Computed values

Ti substituting for Ru at the Σ9 (221)[1-10] symmetric tilt grain boundary in CsCl-type RuAl, 3.75 solute atoms per nm² by DFT (r2SCAN) => minimum Ti-Al distance 2.61 angstrom, minimum Ti-Ru distance 2.64 angstrom, QTAIM (Bader) atomic charge of the Ti solute 1.25 e, expansion normal to the boundary relative to the clean boundary 0.10 angstrom